DFT results

compound, case, method, remark, "solute segregation energy, referenced to a substitutional site in bulk MoSi₂ (negative values favour segregation) [eV]"
substitutional Zn on Mo sites at the (112)[1-10] symmetric tilt grain boundary of C11b-MoSi₂, "substitutional at the most open Mo site, one solute per 0.82 nm²", DFT-r2SCAN, not checked against measurements, -1.08